DFT results

C14H4O6 (space group P21/c) was studied in r²SCAN+SOC, where its magnitude of the valence-band spin splitting equals 0.00 meV, its valence-band spin-splitting constant equals 0.00 eV Å, its spin-orbit-induced spin splitting in the conduction band equals 0.00 meV and its conduction-band spin-splitting coefficient α equals 0.00 eV Å.
Within r²SCAN+SOC, La<sub>3</sub>AlSe<sub>6</sub> (space group Cmc2<sub>1</sub>) is found to have a magnitude of the valence-band spin splitting of 5 meV, a valence-band spin-splitting constant of 0.07 eV Å and a spin-orbit-induced spin splitting in the conduction band of 0.00 meV.
Within r²SCAN+SOC, NaSbBr<sub>4</sub> (space group C2/c) is found to have a magnitude of the valence-band spin splitting of 0.00 meV, a valence-band spin-splitting constant of 0.00 eV Å, a spin-orbit-induced spin splitting in the conduction band of 0.00 meV and a conduction-band spin-splitting coefficient α of 0.00 eV Å.
Within r²SCAN+SOC, Cs<sub>2</sub>PtTeO<sub>6</sub> (space group P-3m1) is found to have a magnitude of the valence-band spin splitting of 0.00 meV, a valence-band spin-splitting constant of 0.00 eV Å, a spin-orbit-induced spin splitting in the conduction band of 0.00 meV and a conduction-band spin-splitting coefficient α of 0.00 eV Å.
Within r²SCAN+SOC, YSc<sub>3</sub>(BO<sub>3</sub>)<sub>4</sub> (space group R32) is found to have a magnitude of the valence-band spin splitting of 0.00 meV and a spin-orbit-induced spin splitting in the conduction band of 3 meV.
SiI2Br (space group C2/m) was studied in r²SCAN+SOC, where its magnitude of the valence-band spin splitting equals 0.00 meV, its valence-band spin-splitting constant equals 0.00 eV Å, its spin-orbit-induced spin splitting in the conduction band equals 0.00 meV and its conduction-band spin-splitting coefficient α equals 0.00 eV Å.
KLaTiS<sub>4</sub> (space group P2<sub>1</sub>/m) was studied in r²SCAN+SOC, where its magnitude of the valence-band spin splitting equals 0.00 meV, its valence-band spin-splitting constant equals 0.00 eV Å, its spin-orbit-induced spin splitting in the conduction band equals 0.00 meV and its conduction-band spin-splitting coefficient α equals 0.00 eV Å.
La<sub>2</sub>NbO<sub>5</sub> (space group I4/m) was studied in r²SCAN+SOC, where its magnitude of the valence-band spin splitting equals 0.00 meV, its valence-band spin-splitting constant equals 0.00 eV Å, its spin-orbit-induced spin splitting in the conduction band equals 0.00 meV and its conduction-band spin-splitting coefficient α equals 0.00 eV Å.
Within r²SCAN+SOC, C15H17N5O2 (space group P-1) is found to have a magnitude of the valence-band spin splitting of 0.00 meV, a valence-band spin-splitting constant of 0.00 eV Å, a spin-orbit-induced spin splitting in the conduction band of 0.00 meV and a conduction-band spin-splitting coefficient α of 0.00 eV Å.
Within r²SCAN+SOC, elpasolite Cs<sub>2</sub>NaYBr<sub>6</sub> is found to have a magnitude of the valence-band spin splitting of 0.00 meV, a valence-band spin-splitting constant of 0.00 eV Å, a conduction-band spin-orbit splitting Δ<sub>SO</sub> of 0.058 eV, a spin-orbit-induced spin splitting in the conduction band of 0.00 meV and a conduction-band spin-splitting coefficient α of 0.00 eV Å.
Within r²SCAN+SOC, Ag<sub>3</sub>SbBr<sub>2</sub>Cl<sub>6</sub> (space group C2/m) is found to have a magnitude of the valence-band spin splitting of 0.00 meV, a valence-band spin-splitting constant of 0.00 eV Å, a spin-orbit-induced spin splitting in the conduction band of 0.00 meV and a conduction-band spin-splitting coefficient α of 0.00 eV Å.
Within r²SCAN+SOC, ordered Cs<sub>2.5</sub>Li<sub>0.5</sub>As (space group P6<sub>3</sub>/mmc) is found to have a magnitude of the valence-band spin splitting of 0.00 meV, a valence-band spin-splitting constant of 0.00 eV Å, a spin-orbit-induced spin splitting in the conduction band of 0.00 meV and a conduction-band spin-splitting coefficient α of 0.00 eV Å.